[r²SCAN] diamond-cubic Ge [Fd-3m], C on Ge's site next to N on Ge's site, in its lowest form at each charge: relaxation volume of the defect with charge -1, electron chemical potential at the VBM = -35.9 Å^3, relaxation volume ΔV_rel of the -1 charge state, Fermi energy at the conduction band edge = -43.4 Å^3, gradient of formation energy against tensile biaxial strain, (001) plane, charge -1, p-type limit (EF at VBM) = 210 meV/%, dE_f/dε for uniaxial stress ∥ [110] (ε > 0 in tension, q = -1, EF = E_VBM, min. over orientations) = 20 meV/%, upper limit over orientations of the formation energy vs. tensile strain slope, uniaxial stress along [110], charge -1, Fermi energy at the valence band edge = 186 meV/%